Simulation summary

monoclinic Sc₂AlN₃ (C2/m, No. 12) (C2/m order with 44% unlike pairs) was studied in DFT-r2SCAN, where its total energy minus that of the C2/m configuration in which 50% of pairs are unlike equals -29.93 meV per atom.
Within DFT-HSE06, trigonal Sc₂YN₃ (P3̄m1, No. 164) (remark: doubtful: it includes the strain energy of another functional's geometry) is found to have a total energy minus that of the C2/m configuration in which 50% of pairs are unlike of -11.31 meV per atom.
Ti2NbN3 (C2/m) was studied in SevenNet-0 (machine-learned potential), where its total energy minus that of the C2/m configuration in which 50% of pairs are unlike equals 0.056 meV per atom.